Simulation summary

Compound & Space group & Theory & Remark & Result \\
\hline
C13H10NO2P & C2 & hybrid DFT (HSE06) & - & computed band gap Eg 4.4 eV \\
TlS3Cl & #2 & r²SCAN+rVV10 shifted to the HSE06 gap & - & principal refractive index at 589 nm (19° from b) 2.21; principal refractive index at 589 nm (axis inclined 35° to c) 2.29; refractive index at 589 nm in a direction 3° from the a axis 2.76 \\
Li2CaMnI6 & #146 & r²SCAN+U+rVV10 & - & splitting between the top valence band and the next same-spin band 0.00 eV \\
SrLaMnFeO6 & #51 & r²SCAN+U & - & La 5d orbital occupancy per atom 1.1; VBM-referenced center of mass of the occupied La 5d partial DOS -3.07 eV; La 4f orbital occupancy per atom 0.2; VBM-referenced center of mass of the occupied La 4f partial DOS -2.16 eV; Mn 3d orbital occupancy per atom 4.8; VBM-referenced center of mass of the occupied Mn 3d partial DOS -4.34 eV \\
AgSnGeTe3 & #11 & r²SCAN+rVV10 & - & Ag 4d orbital occupancy per atom 9.9; centroid of the occupied Ag 4d PDOS (EF = 0) -4.35 eV; Sn 5s orbital occupancy per atom 1.8; centroid of the occupied Sn 5s PDOS (EF = 0) -6.26 eV; Sn 5p orbital occupancy per atom 2.0; Ge 4s orbital occupancy per atom 1.7 \\
Ba2BiFeS5 & Pnma & r²SCAN+rVV10 & - & elastic tensor component C44 34.5 GPa; elastic tensor component C55 18.5 GPa; elastic tensor component C66 20.0 GPa \\
Li4DyEr3S8 & #166 & DFT (r2SCAN) & - & Dy 5d orbital occupancy per atom 1.9; Er 5d orbital occupancy per atom 1.8; S 3p orbital occupancy per atom 4.9; VBM-referenced center of mass of the occupied S 3p partial DOS -1.82 eV \\
PaBr5 & #14 & r²SCAN+rVV10 & - & hole effective mass at 11 degrees from the crystallographic a direction 1.7 m_e; hole eff. mass (11° from ab-plane normal) 8.5 m_e; effective hole mass parallel to b 10 m_e \\
TiCoSi & #189 & DFT (r2SCAN) & metallic, and in good metals electrons carry most of the heat & Wiedemann–Franz estimate of the electron thermal conductivity in PBEsol at room temperature 7.5 W m⁻¹ K⁻¹; bulk-to-shear modulus ratio 1.82; longitudinal elastic wave velocity (vl) 7.37 km/s; transverse wave speed cT 4.15 km/s; Debye-averaged speed of sound 4.62 km/s; Debye temperature 587 K; minimum lattice thermal conductivity 1.6 W m⁻¹ K⁻¹ \\
Gd3Y13O24 & #1 & DFT (r2SCAN) & - & bulk-to-shear modulus ratio 2.28; longitudinal elastic wave velocity (vl) 6.49 km/s; transverse wave speed cT 3.41 km/s; Debye-averaged speed of sound 3.82 km/s; Debye temperature 460 K; minimum lattice thermal conductivity 1.2 W m⁻¹ K⁻¹ \\
Zr3Mn2Ag & #123 & DFT (r2SCAN) & - & computed band gap Eg 0.0 eV \\
Mg3Ni3PtO8 & #166 & r²SCAN+U & - & electron band mass 0.90 m_e \\
Co(H2PO2)Cl·H2O & Pbca & r²SCAN+U+rVV10 & - & hole effective mass along the a axis 5.0 m_e; hole effective mass along c 12 m_e; effective hole mass parallel to b 22 m_e \\
YSc2SiC & #123 & DFT (r2SCAN) & - & unscreened free-carrier plasma energy ħω_p 3.11 eV; lowest plasmon energy 0.62 eV; interband threshold energy Eib 0.65 eV; above-plasmon transparency window width 0.03 eV; solar-weighted absorptance of an optically thick sample 55 %; luminous transmittance of a 10 nm thick film 30 % \\
AgZn4Ga & C2/m & DFT (r2SCAN) & - & reflectivity (450 nm) 78 %; reflectivity (550 nm) 78 %; reflectivity (633 nm) 79 %; reflectivity (650 nm) 79 % \\
C12H19N3O4 & #7 & r²SCAN+rVV10 shifted to the HSE06 gap & - & optical absorption edge at 1 μm⁻¹ (direct transitions only) 2.88 eV; computed offset of the absorption onset above the band gap 0.08 eV; optical absorption edge at 10 μm⁻¹ (direct transitions only) 2.88 eV; absorption coefficient at 589 nm from direct transitions 0.00 per μm; photovoltaic efficiency limit of a 0.5 μm film from direct optical transitions 4.5 % \\